Calculated properties

Crystal, System, Functional, Remark, Average number of cation neighbors of F, Average nearest-neighbor bond length of F [angstrom], Average atoms-in-molecules (AIM) charge on fluorine [e], Average number of cation neighbors of N, Average nearest-neighbor bond length of N [angstrom], Average atoms-in-molecules (AIM) charge on nitrogen [e]
"free-standing Hf0.5Zr0.5O2 slab (parent phase: polar orthorhombic Pca21, orientation: (100), cation layers: 6)", "polar axis c, Hf and Zr in alternate planes, 1×2 cell, bare, doped with 1 N for O and 1 F for O per 51 Å² cell, dopants in the middle layers", r2SCAN+rVV10, not checked against measurements; the doped film is only metastable, 3, 2.270, -0.82, 4, 2.120, -1.66